Computed values

bcc Mo Σ3 (112)[11̄0] symmetric tilt grain boundary containing Sn solute, substitutional at the most open Mo site, one solute per 0.73 nm² | r2SCAN meta-GGA (remark: this method missed its lab check) | segregation energy from substitutional solution in bulk molybdenum (negative when the solute is bound): -0.26 eV